First-principles data

According to DFT-PBE, monoclinic AlN₆Sc₅ in C2/m has a shortest interatomic distance d_min of 2.168 Å.

At the DFT-PBE level, ZnSeO4 in P2/c shows a shortest interatomic distance d_min of 1.728 Å.

According to DFT-PBE, monoclinic Cr₃Se₄ has a shortest interatomic distance d_min of 2.504 Å.

At the DFT-r2SCAN level, monoclinic ordered In₀.₅Al₀.₅N in Cm shows a shortest interatomic distance d_min of 1.862 Å.